Relaxed structures from a DFT study of Cl on C's site next to P on Si's site in SiC (P63mc); 4H polytype, on the C site with 4 Si at 1.89 Å and the Si site with 4 C at 1.89 to 1.90 Å

They can include metastable forms, forms that only their symmetry keeps from distorting, and reference structures, such as a clean host or a free molecule. Many lattices were held, and may come from another functional. Learned potentials proposed many of the starting structures, and made any amorphous part.

A supercell with the defect (79 C, 1 Cl, 1 P and 79 Si atoms, charge +2), relaxed in r2SCAN:
160
Lattice="-6.1558 10.6622 0 7.6948 -2.6655 -10.0772 -12.3116 -5.3311 0" pbc="T T T"
Si -0.007 -5.33 -10.071
Si -7.687 -2.669 -10.073
Si -1.543 -2.658 -10.07
Si 3.082 -0.003 -10.075
Si 1.543 2.66 -10.075
C -6.181 -5.328 -8.211
C -3.056 -5.32 -8.206
C -7.688 -2.667 -8.188
C 1.525 -2.663 -8.191
C 4.592 -2.674 -8.196
C -4.618 -2.613 -8.219
C -1.544 -2.647 -8.186
C -9.226 -0.029 -8.198
C -6.156 0.008 -8.19
C -3.071 0.011 -8.19
C 0.007 0.006 -8.191
C 3.09 -0.005 -8.185
Cl -10.773 2.673 -8.228
C -7.673 2.664 -8.193
C -4.608 2.67 -8.192
C -1.538 2.652 -8.194
C 1.544 2.664 -8.187
C -6.171 5.331 -8.183
C -3.088 5.326 -8.189
C -0.012 5.298 -8.198
Si -0.021 -3.546 -7.557
Si -7.668 -0.923 -7.555
Si -4.61 -0.87 -7.567
Si -1.535 -0.879 -7.56
Si 1.538 -0.885 -7.559
Si -6.114 1.772 -7.553
Si -3.075 1.774 -7.559
Si 0.004 1.772 -7.559
Si 3.09 1.777 -7.556
Si -4.63 4.442 -7.555
Si -1.571 4.402 -7.558
Si -3.128 7.098 -7.556
Si -6.12 -3.531 -7.539
Si -3.106 -3.518 -7.543
Si 4.616 -0.892 -7.545
Si -8.962 1.611 -7.459
Si -7.698 4.444 -7.539
Si 1.54 4.423 -7.544
Si -0.272 6.941 -7.461
P -4.62 -5.415 -7.293
C -7.688 -6.22 -5.658
C -9.234 -3.552 -5.662
C -10.773 -0.885 -5.659
C -7.697 -0.883 -5.661
C -4.621 -0.882 -5.671
C -1.537 -0.879 -5.662
C 1.54 -0.887 -5.663
C -12.329 1.765 -5.657
C -9.218 1.769 -5.655
C -6.154 1.782 -5.661
C -3.08 1.78 -5.666
C 0 1.78 -5.662
C -7.702 4.446 -5.654
C -4.621 4.443 -5.663
C -1.543 4.441 -5.667
C -10.774 4.488 -5.663
C -6.158 7.11 -5.663
C -3.08 7.108 -5.666
C -6.174 -3.533 -5.645
C -3.066 -3.532 -5.649
Si -3.083 0.001 -5.051
Si -10.773 2.671 -5.072
Si -6.183 -5.295 -4.998
Si -7.705 -2.656 -5.025
Si -4.619 -2.656 -5.036
Si -1.533 -2.654 -5.041
Si -9.232 -0.021 -5.016
Si -6.152 0.001 -5.035
Si 0 0.002 -5.05
Si 3.078 0.004 -5.048
Si -7.672 2.68 -5.015
Si -4.612 2.668 -5.035
Si -1.543 2.663 -5.047
Si 1.54 2.662 -5.045
Si -6.152 5.337 -5.036
Si -3.084 5.328 -5.038
Si -0.004 5.305 -5.019
Si -9.207 5.368 -4.999
Si -4.619 7.996 -5.049
Si -1.561 8.008 -5.02
C -9.223 -5.334 -3.16
C -10.771 -2.656 -3.158
C -3.089 -0.004 -3.162
C -10.774 2.674 -3.184
C -1.541 2.672 -3.16
C -3.077 5.328 -3.153
C -7.699 7.991 -3.154
C -4.607 7.987 -3.162
C -7.702 -2.66 -3.138
C -4.621 -2.663 -3.147
C -12.313 0 -3.146
C -9.234 0.002 -3.144
C -6.159 0 -3.148
C 0.002 -0.004 -3.138
C -13.851 2.665 -3.147
C -7.693 2.666 -3.143
C -4.616 2.665 -3.148
C -12.315 5.336 -3.131
C -9.232 5.334 -3.132
C -6.155 5.329 -3.149
Si -10.744 -4.428 -2.569
Si -1.568 0.9 -2.57
Si -6.153 8.846 -2.569
Si -7.695 -4.435 -2.511
Si -12.312 -1.778 -2.522
Si -9.233 -1.773 -2.509
Si -6.158 -1.775 -2.514
Si -3.082 -1.78 -2.529
Si -13.856 0.886 -2.518
Si -10.771 0.894 -2.525
Si -7.692 0.888 -2.513
Si -4.623 0.889 -2.522
Si -15.388 3.552 -2.526
Si -12.311 3.555 -2.519
Si -9.232 3.553 -2.52
Si -6.151 3.554 -2.513
Si -3.08 3.555 -2.519
Si -10.772 6.227 -2.511
Si -7.689 6.216 -2.515
Si -4.613 6.21 -2.523
C -10.753 -4.439 -0.658
C -1.558 0.889 -0.659
C -6.154 8.847 -0.658
C -12.312 -1.776 -0.625
C -9.241 -1.778 -0.614
C -6.161 -1.779 -0.619
C -13.854 0.889 -0.631
C -10.769 0.895 -0.637
C -7.695 0.888 -0.624
C -4.616 0.885 -0.624
C -3.072 3.549 -0.621
C -15.387 3.551 -0.63
C -12.308 3.552 -0.627
C -9.233 3.551 -0.629
C -6.15 3.552 -0.62
C -13.854 6.22 -0.618
C -10.772 6.219 -0.621
C -7.692 6.214 -0.622
C -4.613 6.213 -0.626
C -9.238 8.879 -0.629
Si 0 -0.014 -0.428
Si -10.781 -2.658 -0.012
Si -12.31 0.02 -0.009
Si -6.163 -0.002 -0.002
Si -3.095 -0.016 -0.02
Si -13.842 2.661 -0.004
Si -10.769 2.666 0
Si -7.693 2.664 -0.001
Si -1.532 2.67 -0.015
Si -15.376 5.317 -0.015
Si -12.309 5.329 -0.003
Si -9.236 5.323 -0.005
Si -10.784 7.991 -0.002
Si -7.713 7.982 -0.02
Si -4.598 7.98 -0.019
